Computed values

In5AlP4As2 [P3m1] was studied in PBEsol (remark: doubtful: the gap is so narrow that the bands may be inverted), where its direction-averaged hole mass mh (harmonic mean) equals 0.086 m_e.

BaGe7P12 [R-3] (biaxially strained by -1% in the (0001) plane) was studied in PBEsol, where its cell volume per atom equals 21 Å3/atom.

Within r²SCAN, intermetallic Lu2ZnNi2 [Immm] is found to have an average DOS within approximately ±0.2 eV of the Fermi level of 0.547 states/eV per atom, a Voigt–Reuss–Hill shear modulus of 43.14 GPa, a Hill-averaged Young's modulus of 113.9 GPa, a Poisson's ratio (Voigt–Reuss–Hill average) of 0.320, a speed of sound (longitudinal, polycrystalline) of 3.967 km/s and a polycrystalline transverse sound velocity of 2.043 km/s.

Within PET-OMat-S (machine-learned potential), Hf5WCo4 [P4/mmm] is found to have a Voigt–Reuss–Hill shear modulus of 59.00 GPa, a Hill-averaged Young's modulus of 156.8 GPa, a second-order elastic constant C11 of 237.0 GPa, a second-order elastic constant C12 of 133.3 GPa, a second-order elastic constant C13 of 106.4 GPa and a second-order elastic constant C33 of 213.3 GPa.